First-principles data

GGA-PBEsol gives PtNi in Pmmn a largest Pt–ligand distance in the first coordination shell of 2.740 Å.
BEEF-vdW gives NbAs2 in C2/m (+1.2% biaxial strain in the (001) plane) an E(ε) − E(0) of 4.063 meV/atom and a half-trace of the in-plane stress tensor (compression negative) of 3.041 GPa.
LDA gives the Nb-Pd compound NbPd2 in #71 (under biaxial strain of +2.4% in the (001) plane, other dimensions fixed) a theoretical VBM–CBM gap of 0.00 eV.
LDA predicts that ordered Ca3As1.5P0.5 in #8 (with the lattice vectors of Sr6As3P) has a theoretical E_g^dir of 0.731 eV.